DFT results

With r²SCAN+rVV10, we obtain for HNMe2 adsorbed on bare amorphous Al2O3 (coverage 0.90 per nm², intact) (remark: one small patch, and a learned potential made the glass) a slab deformation energy of 0.33 eV, an E(adsorbate in adsorbed geometry) − E(relaxed free adsorbate) of 0.03 eV, an adsorbate-surface interaction energy E_int at the adsorbed geometry of -2.27 eV and a change in nonlocal dispersion energy on adsorption of -0.19 eV. Calculations on the reaction W(CH3C(CH2)(CH3)N)((CH3)3CN)(N(CH3)2)2* → W((CH3)3CN)(N(CH3)2)2* + CH3C(CH2)(CH3)N* on W(110) with optB88-vdW//rev-vdW-DF2 (remark: the same calculation in rev-vdW-DF2 missed its lab check; the barrier may be far too high, as the top wasn't joined to the reactant; no saddle, as the path falls straight to the products) yield a maximum energy along the proposed reaction path, relative to the adsorbed reactant of 0.81 eV. With harmonic transition-state theory on r²SCAN+rVV10//rev-vdW-DF2, we obtain for the loss of one H atom from adsorbed CH3OH to the Ir(211) surface, leaving CH3O* and H*, at a fluorine precoverage of 12.8 atoms per nm² (surface cell area 1.09 nm²) (remark: the same calculation in rev-vdW-DF2 missed its lab check on clean surfaces' barriers; the layer rearranges into a higher form than its reference, and a lower one may exist; the barrier may be far too high, as the path may not begin at the reactant's lowest pose) a log10 of the reverse reaction rate per site in s⁻¹ at unit coverages and 300 °C of 5.8. With PBEsol on HSE06 geometries, we obtain for a Tc dopant on a Mg site in cubic magnesium oxide MgO (Fm-3m) (charge +1, spin 1, about D4h symmetry, nucleus: Mg with 6 O at 2.07 to 2.14 Å, 3.02 Å from the atom with the most spin, mean of 8 alike) an e²qQ/h for ²⁵Mg of -1.41 MHz and a spin-up minus spin-down electron count in the atom's Voronoi cell of 0.004 electrons. With RPBE at r²SCAN's lattice, we obtain for a B dopant on an Al site next to a Ca dopant on an Al site in 2H-AlN (defect charge -1, Cs point symmetry) a minimum B-N bond distance at the defect site of 1.461 angstrom. Calculations on Y-doped polar orthorhombic Hf0.25Zr0.75O2 (Pca2₁) with Y on 6.25% of cation sites and charge-compensating vacancies on 1.56% of O sites (stress-free, single Zr23Hf7Y2O63 special quasirandom structure, collective polarization reversal through the nonpolar tetragonal intermediate) with r²SCAN+rVV10 yield a volume per cation at the transition state of 34.04 Å³ and a theoretical band-gap energy (at the transition state) of 4.16 eV. With HSE06, we obtain for N on O's site next to Zr on Hf's site in HfO2 (Pca21) (charge 0, spin 1/2, on the O site with 3 Hf at a mean 2.10 Å, about C1 symmetry, nucleus: Hf with 6 O at 2.04 to 2.26 Å and 1 N at 2.18 Å, 2.18 Å from the atom with the most spin) (remark: the electron may be partly the host's own) a spin-up minus spin-down electron count in the atom's Voronoi cell of -0.006 electrons, a l = 0 projected spin population in the atom's PAW sphere of -0.001 electrons and a N_d↑ − N_d↓ in the atom's PAW sphere of -0.008 electrons. Calculations on gaseous As(NEt2)2 (name: bis(diethylamido)arsenic) with ωB97M-V//ωB97X-D3(BJ) (remark: not checked against measurements) yield an AIE of 5.67 eV.